{"compound": "CH2F⁺ formation from gas-phase CH2FCl (e⁻ + CH2FCl → CH2F⁺ + Cl + 2e⁻)", "method": "B2GP-PLYP-D3(BJ)//ωB97X-D3(BJ)", "remark": "this method's mean absolute error is over its lab check's limit", "thermochemical threshold at 0 K [eV]": 12.50}
{"compound": "single Co atom adsorbed on Mo(110) at a biaxial strain of −1.5%", "method": "PBEsol", "remark": "the same calculation in r2SCAN+rVV10 missed its lab check on metal adatoms; functionals disagree on its spin", "adsorption energy referenced to the isolated gas-phase atom (negative if bound) [eV]": -5.233}
{"compound": "wurtzite Ga0.75Sc0.25N with B on 16.7% of the cation sites", "system": "stress-free, one quasi-random Ga28Sc12B8N48 cell", "method": "r²SCAN", "remark": "not checked against measurements", "piezoelectrically stiffened longitudinal sound velocity along the c axis [km/s]": 7.51}
{"compound": "Ge", "space_group": "Fd-3m", "system": "inclusion of four hexagonally stacked layers on (111), both faces together, repeated every 53 Å", "method": "HSE06 on r²SCAN geometries", "remark": "not checked against measurements", "calculated bandgap narrowing [eV]": 0.258, "valence band edge shift with respect to the perfect crystal [eV]": 0.088, "conduction band minimum relative to that of the pristine bulk [eV]": -0.170, "calculated bandgap of the fault-free crystal [eV]": 0.752}
{"compound": "the reaction CH3CH* → CH3* + CH* on Al/Ni-terminated NiAl(110)", "method": "r²SCAN+rVV10//rev-vdW-DF2", "remark": "the same calculation in rev-vdW-DF2 missed its lab check", "Ea from the adsorbed reactant [eV]": 1.09}
{"compound": "NH2 overlayer on HfN(100) with both Hf and N exposed", "system": "supercell area of 1.03 nm²", "method": "rev-vdW-DF2", "remark": "the surface itself rearranges; the program warned about an electronic state", "work function of the adsorbate-covered surface at 12.7 per nm² [eV]": 2.50, "mean Bader charge per adsorbate at 12.7 per nm² [e]": -0.59, "work function of the adsorbate-covered surface at 13.6 per nm² [eV]": 2.76, "mean Bader charge per adsorbate at 13.6 per nm² [e]": -0.58, "work function of the adsorbate-covered surface at 14.6 per nm² [eV]": 2.67, "mean Bader charge per adsorbate at 14.6 per nm² [e]": -0.57}
{"compound": "reaction Rh(acac)2* → Rh(CH3C(O)CHC(CH2)O)(acac)* + H* on Si-terminated MnP-type RhSi(011) (axes b < a < c)", "system": "acac: acetylacetonate", "method": "optB88-vdW//rev-vdW-DF2", "remark": "the same calculation in rev-vdW-DF2 missed its lab check", "Ea from the adsorbed reactant [eV]": 0.85}
{"compound": "Ru-doped Σ11 (113)[1-10] symmetric tilt grain boundary in fcc Ir", "system": "1 solute atom per 0.86 nm²", "method": "r²SCAN", "remark": "this method missed its lab check", "min E_seg vs. substitutional solute in bulk Ir (E_seg < 0: segregation favored) [eV]": -0.01}
{"compound": "amorphous In-Ga oxide (In:Ga = 1:1)", "system": "H atom (of a hydroxyl; nearest O at 0.971 and 2.23 Å; its O has Ga at 1.95 Å (which has 5 O), In at 2.09 Å (6 O), In at 2.49 Å (6 O)) at interstitial H (charge +1; as a hydroxyl; nearest metals Ga at 2.5 Å, Ga at 2.6 Å, In at 2.7 Å, In at 3.0 Å and In at 3.0 Å)", "method": "r²SCAN", "remark": "such values missed their lab check, which had only other elements; a learned potential made the glass", "²H quadrupolar coupling constant (C_Q) [MHz]": 0.276, "electric field gradient asymmetry parameter": 0.06}
{"compound": "polar orthorhombic (Pca21) ZrO2 with Gd on 6.25% of the cation sites and compensating vacancies on 1.56% of the O sites", "system": "(001) film at -2% biaxial strain, one quasi-random Zr30Gd2O63 cell", "method": "r²SCAN+rVV10", "effective number of nearest neighbors of Gd": 7.0, "average bond length of Gd [Å]": 2.313, "effective number of nearest neighbors of Zr": 6.7, "average bond length of Zr [Å]": 2.128, "effective number of nearest neighbors of O": 3.4, "average bond length of O [Å]": 2.133}
{"compound": "amorphous mixed oxide of indium, gallium and zinc in the atomic proportions 1:1:2", "system": "Zn atom (neighbours O at 1.92, 1.93 and 1.96 Å; H at 1.70 Å; nearest metal Zn at 2.79 Å; 1.7 Å from the defect) at an O vacancy holding two H (charge +1; as two H on metals; the missing O was bonded to 1 Ga and 2 Zn; nearest metals Ga at 1.9 Å, Zn at 2.0 Å, Zn at 2.2 Å, Zn at 3.2 Å and Ga at 3.3 Å)", "method": "HSE06 on r²SCAN geometries", "remark": "a learned potential made the glass; the structure isn't a minimum in HSE06; this form is never the stable one in HSE06", "spin-up minus spin-down s-electron count in the atomic PAW sphere [electrons]": -0.001, "p-orbital spin population in the atom's PAW sphere [electrons]": 0.034, "d contribution to the atomic spin moment inside the PAW sphere [electrons]": 0.051}
{"compound": "La- and Nb-codoped o-HfO2 (Pca2₁), La at 12.5% and Nb at 12.5% of the cation sublattice", "system": "zero stress, single Hf24La4Nb4O64 SQS, single domain, axis 1 ∥ long axis, axis 3 ∥ P (fluorite reference)", "method": "r²SCAN+rVV10", "remark": "not checked against measurements", "e33 piezoelectric coefficient [C/m²]": -3.06, "e31 piezoelectric coefficient [C/m²]": -3.09, "e32 piezoelectric coefficient [C/m²]": -1.78, "e15 piezoelectric coefficient [C/m²]": -0.39, "e24 piezoelectric coefficient [C/m²]": 0.80}
{"compound": "amorphous Ga2O3 (a-Ga2O3)", "system": "Ga atom (with a share of the trapped electrons; neighbours O at 1.87, 1.90 and 1.93 Å; nearest metal Ga at 2.46 Å; 1.66 Å from the defect) at an O vacancy (charge 0; the missing O was bonded to 3 Ga; nearest metals Ga at 1.7 Å, Ga at 1.9 Å, Ga at 3.1 Å, Ga at 3.2 Å and Ga at 3.7 Å)", "method": "LAK on r²SCAN geometries", "remark": "such values missed their lab check; a learned potential made the glass; includes a lasting rearrangement of the glass; the sign means little, as η is near 1", "nuclear quadrupole coupling constant C_Q of ⁷¹Ga [MHz]": 14.4, "electric field gradient asymmetry parameter": 0.92}
{"compound": "polar orthorhombic (Pca21) Hf0.5Zr0.5O2 with Ce on 12.5% of the cation sites", "system": "(001) film at 0% biaxial strain, one quasi-random Hf14Zr14Ce4O64 cell", "method": "PBEsol", "remark": "not checked against measurements", "mean strain-clamped static permittivity, electronic plus ionic": 27.1, "static relative permittivity εr along the film normal at constant strain": 28.9, "average high-frequency dielectric constant ε∞": 5.67, "κ along the long axis a (static, fixed strain)": 23.5, "static dielectric tensor component ε22 at constant strain": 28.8, "static dielectric constant parallel to the polarization axis c at constant strain": 28.9}
{"compound": "GaN", "space_group": "P63mc", "system": "wurtzite structure, in shear on (11-22) along [-1-123], other stresses relaxed", "method": "RPBE", "true shear stress at a shear strain of 21% [GPa]": 17.6, "true shear stress at a shear strain of 24.5% [GPa]": 18.6, "true shear stress at a shear strain of 28% [GPa]": 18.8, "true shear stress at a shear strain of 31.5% [GPa]": 18.1}
{"compound": "a-HfO2 (6.7 OH/nm²)", "system": "reaction O-[C6H11]* + Hf(NMe2)4 → O-Hf(NMe2)3* + [C6H11]NMe2 (Hf(NMe2)4 = tetrakis(dimethylamido)hafnium) at a full inhibitor layer of 3-hexyne (bound by hexyne + H* → C6H11*; 2.5 per nm²), surface cell area 1.19 nm²", "method": "rev-vdW-DF2//r²SCAN+rVV10", "remark": "not checked against measurements; an unconfirmed saddle; one patch of a glass that a learned potential made", "energy of the transition state with respect to the separated reactants [eV]": 0.85, "activation barrier from the adsorbed state [eV]": 1.52}